Calculated properties

| Compound | Symmetry | Method | net magnetic moment μ [Bohr magnetons per atom] |
|---|---|---|---|
| Sr2MgRhO6 | I4/m, no. 87 | DFT (r2SCAN) | 0.00 |
| Sc3CuIn2 | P4/mmm, no. 123 | DFT (r2SCAN) | 0.00 |
| CrAmO3 | Pnma, no. 62 | r2SCAN+U | 1.20 |
| La6CoPt2Br3 | C2/m, no. 12 | r2SCAN+rVV10 | 0.04 |